DFT results

According to HSE06, cubic NbV<sub>4</sub>Rh [F-43m] (+3% uniaxial strain along [001]) has a volume of 14.1 Å³ per atom.
According to MS-B86bl, tetragonal Ti<sub>3</sub>FeRh<sub>2</sub> [P4/mmm] has a volume of 14.1 Å³ per atom.